First-principles data

[PET-OMAD-S (machine-learned potential)] Au2In4Sn (I4mm): mean atomic volume = 22.7 Å3/atom
[PET-OMat-S (machine-learned potential)] In2Al4Sb3As3 (P3m1): c44 = 21.66 GPa, ν_VRH = 0.292, HV (empirical estimate) = 3.523 GPa, polycrystalline longitudinal elastic wave velocity vl = 4.217 km s⁻¹, aggregate shear-wave velocity VS = 2.284 km s⁻¹, θD from the mean sound velocity = 247.8 K
[HSE] cubic Laves phase NbCo2, -2.4% uniaxial strain along [111]: N(E) within ~0.2 eV of EF = 0.782 states/eV per atom
[r2SCAN+SOC] IrNi (Pm-3m): calculated energy gap = 0.00 eV
[WC] RbPbRhF6 (F-43m): electron effective mass = 0.69 m₀
[r²SCAN] barium hexafluoroiridate(IV) (R-3m), +1.5% uniaxial strain along [11-20]: unit cell dimension c = 7.243 angstrom, density = 6.234 g/cm^3, mean NN distance = 2.054 angstrom, minimum first-shell coordination distance d_min of Ir = 1.952 angstrom, longest Ir bond length in the first coordination shell = 1.958 angstrom, mean lateral strain ε_lat = -0.438 %
[LDA] MnPd5Si (P4/mmm): enthalpy of formation = -0.39 eV atom⁻¹
[GGA-PBEsol] Pb3Zn4S7 (Cm): electron effective mass = 0.70 m₀